CrBN2 (P-6m2)
functional: rVV10
density of states at the Fermi level: 0.481 states/eV per atom
average electron speed at the Fermi level: 1.568 10⁵ m/s
spin polarisation in the vicinity of the Fermi level: -84.92 %

hafnium cobalt vanadium silicide HfCoVSi2 (I-4m2)
functional: GGA-PBEsol
density of states at the Fermi level: 0.622 states/eV per atom
spin polarisation in the vicinity of the Fermi level: -15.95 %
largest local spin magnetic moment μ_spin: 0.831 μ_B

vanadium nitride VN (P-6m2), in the unit cell of TaN
functional: BLYP
density of states at the Fermi level: 0.168 states/eV per atom
average electron speed at the Fermi level: 1.925 10⁵ m/s

titanium vanadium oxide TiV3O6 (R3)
functional: vdW-DF-cx
density of states at the Fermi level: 0.577 states/eV per atom
spin polarisation in the vicinity of the Fermi level: 37.51 %
largest local spin magnetic moment μ_spin: 1.490 μ_B

manganese gold gallium carbide Mn6AuGaC2 (P4/mmm), (100) biaxial strain, ε = -0.5%
functional: PW91
density of states at the Fermi level: 0.612 states/eV per atom
spin polarisation in the vicinity of the Fermi level: -45.23 %
largest local spin magnetic moment μ_spin: 3.023 μ_B

SnPtSe4 (C2/m)
functional: GGA-PBE
density of states at the Fermi level: 0.111 states/eV per atom

Be2Pb2As3P (R3m)
functional: r²SCAN
density of states at the Fermi level: 0.087 states/eV per atom

ScGe2InTe5 (P3m1)
functional: GGA-PBE
density of states at the Fermi level: 0.131 states/eV per atom

intermetallic ZrHfCu2 (Pmma), at a pressure of 16 GPa
functional: WC
remark: doubtful: the k-mesh, or the interpolation on it, may be too coarse
density of states at the Fermi level: 0.871 states/eV per atom

Si7C (P3m1), [11-20] axis strained uniaxially by +0.8%
functional: PW91
density of states at the Fermi level: 0.082 states/eV per atom

intermetallic CaGa2 (P6/mmm), input structure in space group P-3m1
functional: GGA-PBEsol
density of states at the Fermi level: 0.464 states/eV per atom
average electron speed at the Fermi level: 6.909 10⁵ m/s
ΔE (vs. R-3m phase): -157.7 meV per atom

TiSiTe2 (Pmm2), at a pressure of 3 GPa
functional: r²SCAN
density of states at the Fermi level: 0.460 states/eV per atom

CuZn2I6, sheet
functional: GGA-PBE
remark: doubtful
density of states at the Fermi level: 0.359 states/eV per atom
spin polarisation in the vicinity of the Fermi level: -2.00 %
largest local spin magnetic moment μ_spin: 0.146 μ_B

NbZrCN (P4/mmm), at a pressure of 16 GPa
functional: r²SCAN
density of states at the Fermi level: 0.318 states/eV per atom
average electron speed at the Fermi level: 8.583 10⁵ m/s

Mn4N (Pm-3m), +2.4% biaxial strain in the (111) plane, other dimensions held
functional: GGA-PBEsol
remark: doubtful
density of states at the Fermi level: 1.138 states/eV per atom
spin polarisation in the vicinity of the Fermi level: 60.41 %
largest local spin magnetic moment μ_spin: 3.199 μ_B
total energy per atom referenced to zero strain: 20.36 meV per atom
half-trace of the in-plane stress tensor (compression negative): 12.55 GPa
observed: unstrained Mn4N (Pm-3m): ordered moment 3.7 μB (for Mn, 300 K, corner Mn site, neutron diffraction)

GaSc3SeTe5, sheet
functional: r²SCAN
remark: doubtful
density of states at the Fermi level: 0.130 states/eV per atom

Sb (Fm-3m)
functional: LAK
density of states at the Fermi level: 0.719 states/eV per atom
average electron speed at the Fermi level: 13.42 10⁵ m/s

rock-salt TiN (Fm-3m)
functional: r2SCAN+rVV10
density of states at the Fermi level: 0.411 states/eV per atom
average electron speed at the Fermi level: 7.346 10⁵ m/s

CoPtGeSi (Pm)
functional: BLYP
density of states at the Fermi level: 0.204 states/eV per atom

palladium nickel silicide PdNiSi2 (Pmn21), (010) biaxial strain, ε_∥ = +2%, ε_⊥ = 0
functional: GGA-PBE
density of states at the Fermi level: 0.339 states/eV per atom
total energy per atom referenced to zero strain: 11.31 meV per atom
half-trace of the in-plane stress tensor (compression negative): 6.212 GPa

NiAg (R-3m), +1% biaxial strain in the (11-20) plane
functional: r²SCAN
density of states at the Fermi level: 0.975 states/eV per atom
average electron speed at the Fermi level: 3.418 10⁵ m/s

TiSi2 (Fm-3m)
functional: GGA-PBEsol
density of states at the Fermi level: 1.252 states/eV per atom
average electron speed at the Fermi level: 3.136 10⁵ m/s

intermetallic CoFe (Cmm2), (010) biaxial strain, ε = +3%
functional: GGA-PBEsol
density of states at the Fermi level: 1.090 states/eV per atom
spin polarisation in the vicinity of the Fermi level: -63.16 %
largest local spin magnetic moment μ_spin: 2.550 μ_B
half-trace of the in-plane stress tensor (compression negative): 10.51 GPa
observed: unstrained CoFe (CuZn type, Pm-3m): ordered moment 3 μB (for Fe, ordered state)

Hf2NbC3 (P-3m1)
functional: GGA-PBE
density of states at the Fermi level: 0.267 states/eV per atom